Calculated properties

compound; symmetry; method; result
Ti4ZnC2S; P-6m2; r2SCAN meta-GGA; "Re(ε) at 633 nm 2.1; ε″(633 nm) 15"
rhombohedral SrRhB₂O₆; R3̄, #148; HSE06 hybrid DFT; theoretical minimum vertical gap between the valence and conduction bands 1.78 eV
rhombohedral Cr₂AlScO₆; R3, #146; r²SCAN+U; effective mass of electrons 2.50 mₑ
monoclinic Ga₅Mg₄; C2/m, #12; r2SCAN meta-GGA; cell volume per atom 19.1 A^3/atom